Simulation summary

DFT-r2SCAN gives lawsonite (CaAl2Si2O7(OH)2·H2O) (Pnma, no. 62) an electron occupation of the 2p subshell per oxygen atom of 5.2 and a band center ε_2p − E_VBM of occupied O states of -2.81 eV.

r2SCAN+rVV10 gives rhombohedral stannic selenite (R3, no. 146) an electron occupation of the 5s subshell per tin atom of 0.6, a band center ε_5s − E_VBM of occupied Sn states of -7.43 eV, an electron occupation of the 5p subshell per tin atom of 1.0, a band center ε_5p − E_VBM of occupied Sn states of -4.99 eV, an electron occupation of the 4p subshell per selenium atom of 2.1 and a band center ε_4p − E_VBM of occupied Se states of -4.84 eV.

DFT-r2SCAN predicts that monoclinic InCoLa4 (C2/m, no. 12) has an electron occupation of the 5s subshell per indium atom of 1.2, an occupied In 5s band centre relative to E_F of -5.20 eV, an electron occupation of the 5p subshell per indium atom of 2.2 and an occupied In 5p band centre relative to E_F of -1.17 eV.

r2SCAN+rVV10 predicts that orthorhombic PbBaOS (Pca21, no. 29) has an electron occupation of the 2p subshell per oxygen atom of 5.2, a band center ε_2p − E_VBM of occupied O states of -1.73 eV, an electron occupation of the 3p subshell per sulfur atom of 4.9 and a band center ε_3p − E_VBM of occupied S states of -1.59 eV.

DFT-r2SCAN gives tetragonal tin monophosphide (P4/mmm, no. 123) an electron occupation of the 5s subshell per tin atom of 1.5, an occupied Sn 5s band centre relative to E_F of -6.84 eV, an electron occupation of the 5p subshell per tin atom of 2.2, an occupied Sn 5p band centre relative to E_F of -3.76 eV, an electron occupation of the 3p subshell per phosphorus atom of 3.5 and an occupied P 3p band centre relative to E_F of -3.56 eV.

DFT-r2SCAN predicts that tetragonal Zn3Ni4Ta (P4/mmm, no. 123) has an electron occupation of the 5d subshell per tantalum atom of 4.2, an occupied Ta 5d band centre relative to E_F of -2.74 eV, an electron occupation of the 3d subshell per nickel atom of 9.0, an occupied Ni 3d band centre relative to E_F of -2.02 eV, an electron occupation of the 3d subshell per zinc atom of 10 and an occupied Zn 3d band centre relative to E_F of -7.48 eV.

DFT-r2SCAN gives tetragonal Ga2Ta2Zr (P4/mbm, no. 127) an electron occupation of the 4p subshell per gallium atom of 2.4 and an occupied Ga 4p band centre relative to E_F of -2.91 eV.

DFT-r2SCAN gives tetragonal ZnRu5Nb2B2 (P4/mbm, no. 127) an electron occupation of the 4d subshell per niobium atom of 3.9, an occupied Nb 4d band centre relative to E_F of -2.83 eV, an electron occupation of the 4d subshell per ruthenium atom of 7.3, an occupied Ru 4d band centre relative to E_F of -2.80 eV, an electron occupation of the 3d subshell per zinc atom of 9.9 and an occupied Zn 3d band centre relative to E_F of -6.97 eV.

DFT-r2SCAN predicts that MgPd3Al2 (P4/mmm) has an electron occupation of the 4d subshell per palladium atom of 9.4, an occupied Pd 4d band centre relative to E_F of -3.84 eV, an electron occupation of the 3p subshell per aluminum atom of 2.3 and an occupied Al 3p band centre relative to E_F of -4.13 eV.

DFT-r2SCAN gives cubic GaZrAu2 (Fm-3m, no. 225) an electron occupation of the 5d subshell per gold atom of 9.5, an occupied Au 5d band centre relative to E_F of -5.61 eV, an electron occupation of the 4d subshell per zirconium atom of 3.1, an occupied Zr 4d band centre relative to E_F of -3.32 eV, an electron occupation of the 4s subshell per gallium atom of 1.3 and an occupied Ga 4s band centre relative to E_F of -7.22 eV.

r2SCAN+rVV10 gives triclinic LiPdI4O12 (P-1, no. 2) an electron occupation of the 4d subshell per palladium atom of 8.1, a band center ε_4d − E_VBM of occupied Pd states of -3.09 eV, an electron occupation of the 5p subshell per iodine atom of 2.2, a band center ε_5p − E_VBM of occupied I states of -5.81 eV, an electron occupation of the 2p subshell per oxygen atom of 4.9 and a band center ε_2p − E_VBM of occupied O states of -3.23 eV.

r2SCAN+rVV10 predicts that monoclinic AlIn2LaSe6 (C2/c, no. 15) has an electron occupation of the 3p subshell per aluminum atom of 1.7, an electron occupation of the 4p subshell per selenium atom of 4.6 and a band center ε_4p − E_VBM of occupied Se states of -2.13 eV.

DFT-r2SCAN gives hexagonal GaHf4C2P (P-6m2, no. 187) an electron occupation of the 5d subshell per hafnium atom of 2.9, an electron occupation of the 4s subshell per gallium atom of 1.2, an occupied Ga 4s band centre relative to E_F of -5.93 eV, an electron occupation of the 4p subshell per gallium atom of 2.2, an occupied Ga 4p band centre relative to E_F of -2.07 eV and an electron occupation of the 2p subshell per carbon atom of 3.4.

DFT-r2SCAN predicts that SrAgZn2F8 (I-4) has an electron occupation of the 4d subshell per silver atom of 9.3, a band center ε_4d − E_VBM of occupied Ag states of -1.82 eV, an electron occupation of the 3d subshell per zinc atom of 9.9, a band center ε_3d − E_VBM of occupied Zn states of -3.17 eV, an electron occupation of the 2p subshell per fluorine atom of 5.7 and a band center ε_2p − E_VBM of occupied F states of -2.47 eV.

DFT-r2SCAN gives tetragonal YBiP2O8 (I-4m2, no. 119) an electron occupation of the 3p subshell per phosphorus atom of 1.0, a band center ε_3p − E_VBM of occupied P states of -5.28 eV, an electron occupation of the 2p subshell per oxygen atom of 5.0 and a band center ε_2p − E_VBM of occupied O states of -2.95 eV.

DFT-r2SCAN predicts that La8Po3O8Se (P4/mmm) has an electron occupation of the 2p subshell per oxygen atom of 4.7, a band center ε_2p − E_VBM of occupied O states of -3.73 eV, an electron occupation of the 4p subshell per selenium atom of 4.8 and a band center ε_4p − E_VBM of occupied Se states of -1.90 eV.

r2SCAN+rVV10 predicts that trigonal Pb2TeI2 (P-3m1, no. 164) has an electron occupation of the 6s subshell per lead atom of 2.0, a band center ε_6s − E_VBM of occupied Pb states of -7.29 eV, an electron occupation of the 6p subshell per lead atom of 1.7, an electron occupation of the 5s subshell per tellurium atom of 1.8, a band center ε_5s − E_VBM of occupied Te states of -10.36 eV and an electron occupation of the 5p subshell per tellurium atom of 4.5.

DFT-r2SCAN predicts that monoclinic AlAu4Mg (C2/m, no. 12) has an electron occupation of the 5d subshell per gold atom of 9.7, an occupied Au 5d band centre relative to E_F of -4.94 eV, an electron occupation of the 3p subshell per aluminum atom of 2.6 and an occupied Al 3p band centre relative to E_F of -4.61 eV.

DFT-r2SCAN predicts that orthorhombic WTa (Cmme, no. 67) has an electron occupation of the 5d subshell per tantalum atom of 4.1, an occupied Ta 5d band centre relative to E_F of -1.90 eV, an electron occupation of the 5d subshell per tungsten atom of 4.9 and an occupied W 5d band centre relative to E_F of -2.52 eV.

DFT-r2SCAN predicts that C15 Pt2Tm has an electron occupation of the 5d subshell per thulium atom of 2.1, an occupied Tm 5d band centre relative to E_F of -3.23 eV, an electron occupation of the 5d subshell per platinum atom of 8.9 and an occupied Pt 5d band centre relative to E_F of -3.72 eV.

DFT-r2SCAN gives orthorhombic FeMo5Nb6 (Immm, no. 71) an electron occupation of the 4d subshell per niobium atom of 4.2, an occupied Nb 4d band centre relative to E_F of -2.21 eV, an electron occupation of the 4d subshell per molybdenum atom of 5.3, an occupied Mo 4d band centre relative to E_F of -2.10 eV, an electron occupation of the 3d subshell per iron atom of 6.7 and an occupied Fe 3d band centre relative to E_F of -2.19 eV.

DFT-r2SCAN gives tetragonal Ag2ScY (P4/mmm, no. 123) an electron occupation of the 4d subshell per yttrium atom of 2.3, an occupied Y 4d band centre relative to E_F of -2.08 eV, an electron occupation of the 3d subshell per scandium atom of 1.8, an occupied Sc 3d band centre relative to E_F of -1.51 eV, an electron occupation of the 4d subshell per silver atom of 9.7 and an occupied Ag 4d band centre relative to E_F of -5.28 eV.

r2SCAN+rVV10 gives monoclinic MgYCsSe3 (P21/m, no. 11) an electron occupation of the 5p subshell per cesium atom of 6.0, a band center ε_5p − E_VBM of occupied Cs states of -7.80 eV, an electron occupation of the 4d subshell per yttrium atom of 1.8, an electron occupation of the 4p subshell per selenium atom of 5.0 and a band center ε_4p − E_VBM of occupied Se states of -1.51 eV.

DFT-r2SCAN gives orthorhombic Pd5La (Cmmm, no. 65) an electron occupation of the 5d subshell per lanthanum atom of 2.1, an occupied La 5d band centre relative to E_F of -2.86 eV, an electron occupation of the 4f subshell per lanthanum atom of 0.3, an occupied La 4f band centre relative to E_F of -2.12 eV, an electron occupation of the 4d subshell per palladium atom of 9.3 and an occupied Pd 4d band centre relative to E_F of -2.35 eV.